DFT results

Task: estimate the r²SCAN result for interstitial H near the interfaces of the Si(001)/SiO<sub>2</sub>/HfO<sub>2</sub> stack (2.0 Å from the second SiO<sub>2</sub>/HfO<sub>2</sub> interface, numbered 3, into amorphous HfO<sub>2</sub>, charge +1 bonded to 1 O, charge -1 bonded to 2 Hf) (remark: one site in one model; shallow levels aren't counted; its depth differs with its charge).
Answer: stable charge state at the Si VBM 1 e and thermodynamically stable charge state for E<sub>F</sub> at the Si CBM -1 e

Task: estimate the HISS result for the O interstitial near the SiO<sub>2</sub>/Si(001) interface (model 2) (located 5.7 Å inside the amorphous SiO<sub>2</sub> layer from interface 2, coordinated by 1 O + 1 Si at charge 0 and by 2 Si at charge -2) (remark: one site in one model; shallow levels aren't counted).
Answer: stable charge state at the Si VBM 0.00 e and thermodynamically stable charge state for E<sub>F</sub> at the Si CBM -2 e

Task: estimate the HISS result for a Si monovacancy near the interface between Si<sub>2</sub>N<sub>2</sub>O and Si(001) (7.8 Å on the Si side of interface 1, site bonded to 4 Si atoms) (remark: one site in one model; shallow levels aren't counted; a nearby site is lower; a lower state of another sort isn't counted).
Answer: stable charge state at the Si VBM 2 e and thermodynamically stable charge state for E<sub>F</sub> at the Si CBM -2 e